| formula | symmetry | case | method | remark | mean phonon-defect scattering rate (1.5 THz) [ns⁻¹] |
|---|---|---|---|---|---|
| rhombohedral ZnInGaO$_{4}$ | R3m, No. 160 | Au$_{Zn}$, ordered model, q = +1, n$_{def}$ = 1×10²⁰ cm⁻³, without phonon-carrier scattering | HSE06 (partly with r2SCAN force constants) + T-matrix and Boltzmann transport | the same calculation in r2SCAN missed its lab check on dopants that give free carriers; the defect's scattering is probably a little low; the real, disordered material conducts heat much less well | 6.8 |